HSE06-D3//r2SCAN+rVV10 run on H2O adsorbed on hydroxylated bixbyite Y2O3(111), with 3.1 bridging OH per nm², coverage 0.52 per nm², reacted: split into OH (on Y) and H (on O), 1 O-H bond opened (remark: not checked against measurements; other products may be lower) finished: adsorption energy with surface reaction, referenced to the gas-phase molecule (exothermic negative) = -1.12 eV
ωB97M-V//r2SCAN+rVV10 run on CF2 adsorbed on amorphous SiO2 with 4.1 OH per nm², coverage 0.69 per nm², reacted: its C on 1 O and 1 Si, inserted into a surface bond, and in the surface 1 Si-O bond opened (remark: the same calculation in r2SCAN+rVV10 missed its lab check; one small patch, and a learned potential made the glass; the surface is metastable, as it has a lower form; other products may be lower) finished: adsorption energy with surface reaction, referenced to the gas-phase molecule (exothermic negative) = -1.44 eV
vdW-DF2 run on HNO3 adsorbed on the bare (111) facet of Cu, coverage 1.14 per nm², reacted: split into NO2 (on Cu) and OH (on Cu), 1 N-O bond opened (remark: the same calculation in r2SCAN+rVV10 missed its lab check; other products may be lower) finished: adsorption energy with surface reaction, referenced to the gas-phase molecule (exothermic negative) = -2.45 eV
r2SCAN+rVV10 run on Ti(NMe2)4 adsorbed on bare Ti(0001), coverage 0.84 per nm², reacted: split into TiC8H22N4 (on Ti) and 2 × H (on Ti), 1 Ti-N and 3 C-H bonds opened and 1 Ti-C and 1 Ti-H bonds formed (remark: this method missed its lab check; the slab's magnetism is unchecked; the slab's magnetism is probably much exaggerated; other products may be lower) finished: adsorption energy with surface reaction, referenced to the gas-phase molecule (exothermic negative) = -7.25 eV
HSE06-D3//r2SCAN+rVV10 run on HF adsorbed on bare bixbyite In2O3(111), coverage 0.56 per nm², reacted: split into F (on In) and H (on O), 1 F-H bond opened (remark: not checked against measurements; other products may be lower) finished: adsorption energy with surface reaction, referenced to the gas-phase molecule (exothermic negative) = -1.99 eV
rev-vdW-DF2//r2SCAN+rVV10 run on HCOOH on mono-Cl-terminated Si(100)-(2×1), both dimer atoms carrying one Cl each, coverage 0.85 per nm², reacted: 1 of its O on 1 Si, its C on 1 Si, inserted into a surface bond, and in the surface 1 Si-Si bond opened (remark: not checked against measurements; other products may be lower) finished: adsorption energy with surface reaction, referenced to the gas-phase molecule (exothermic negative) = -0.13 eV
rev-vdW-DF2 run on SiH4 adsorbed on the bare (111) facet of Ir, coverage 0.98 per nm², reacted: split into SiH (on Ir) and 3 × H (on Ir), 3 Si-H bonds opened (remark: the same calculation in r2SCAN+rVV10 missed its lab check) finished: adsorption energy with surface reaction, referenced to the gas-phase molecule (exothermic negative) = -3.13 eV
HSE06-D3//r2SCAN+rVV10 run on CF2 on chlorinated monoclinic HfO2(-111) with 2.3 terminal and 6.9 bridging Cl per nm², coverage 0.76 per nm², reacted: split into CFCl (with Cl from the surface, on Hf) and F (on Hf), 1 C-F bond opened (remark: not checked against measurements; other products may be lower) finished: adsorption energy with surface reaction, referenced to the gas-phase molecule (exothermic negative) = -0.71 eV
rev-vdW-DF2 run on MeSH adsorbed on bare Mo(110), coverage 0.89 per nm², reacted: split into CH3S (on Mo) and H (on Mo), 1 S-H bond opened (remark: the same calculation in r2SCAN+rVV10 missed its lab check; other products may be lower) finished: adsorption energy with surface reaction, referenced to the gas-phase molecule (exothermic negative) = -3.24 eV
rev-vdW-DF2 run on MeOH adsorbed on bare TiN(111), ending in Ti, coverage 1.08 per nm², reacted: split into CH3 (on Ti) and OH (on Ti), 1 C-O bond opened (remark: the same calculation in r2SCAN+rVV10 missed its lab check; other products may be lower) finished: adsorption energy with surface reaction, referenced to the gas-phase molecule (exothermic negative) = -4.77 eV
ωB97M-V//r2SCAN+rVV10 run on atomic O adsorbed on GaN(0001), with H on three in four of the top Ga atoms, coverage 0.95 per nm², reacted: OH (with H from the surface, on Ga) (remark: not checked against measurements; the slab has an unscreened polarization field; other products may be lower) finished: adsorption energy with surface reaction, referenced to the gas-phase molecule (exothermic negative) = -5.73 eV
rev-vdW-DF2//r2SCAN+rVV10 run on adsorbed HF on the hydroxylated (001) surface of monoclinic ZrO2, with 7.5 bridging OH groups per nm², coverage 0.93 per nm², reacted: split into F (on Zr) and H (on O), 1 F-H bond opened (remark: not checked against measurements; other products may be lower) finished: adsorption energy with surface reaction, referenced to the gas-phase molecule (exothermic negative) = -1.35 eV
r2SCAN+rVV10 run on HNMe2 adsorbed on hydroxylated anatase TiO2(001), with 4.7 terminal OH per nm², coverage 0.78 per nm², reacted: C2H8N (with H from the surface, unbound) (remark: not checked against measurements; the real surface's reconstruction is left out; other products may be lower) finished: adsorption energy with surface reaction, referenced to the gas-phase molecule (exothermic negative) = -1.39 eV
r2SCAN+rVV10 run on Sn(NMe2)4 adsorbed on bare AlN(10-10), coverage 0.59 per nm², reacted: split into SnC4H12N2 (on Al and N), C2H6N (on Al and N) and C2H6N (on Al), 2 Sn-N and 1 C-H bonds opened and 1 N-H bond formed (remark: not checked against measurements; other products may be lower) finished: adsorption energy with surface reaction, referenced to the gas-phase molecule (exothermic negative) = -6.43 eV
vdW-DF2 run on EtSH adsorbed on bare NiSi(010), in the setting Pnma, whose b is the shortest axis, coverage 0.89 per nm², reacted: split into C2H5S (on Si) and H (on Si), 1 S-H bond opened (remark: not checked against measurements; the thin slab distorts; the surface is metastable, as it has a lower form; other products may be lower) finished: adsorption energy with surface reaction, referenced to the gas-phase molecule (exothermic negative) = -1.61 eV
r2SCAN+rVV10 run on H2S adsorbed on the bare (10-10) facet of Ru, coverage 1.09 per nm², reacted: split into S (on Ru) and 2 × H (on Ru), 2 S-H bonds opened (remark: this method missed its lab check; other products may be lower) finished: adsorption energy with surface reaction, referenced to the gas-phase molecule (exothermic negative) = -4.25 eV